DFT results

Calculations on GaCl3 adsorbed on a full inhibitor layer of (dimethylamino)trimethylsilane (bound by SiMe3(NMe2) + H* → SiC3H9* + C2H7N; 2.5 per nm²), less one molecule per cell, on amorphous HfO₂ surface bearing 6.7 OH groups per nm² (1.19 nm² cell) with HSE06-D3(BJ)//r²SCAN+rVV10 (remark: not checked against measurements; one patch of a glass that a learned potential made) yield a molecular ΔE_ads (negative for binding) of -2.14 eV.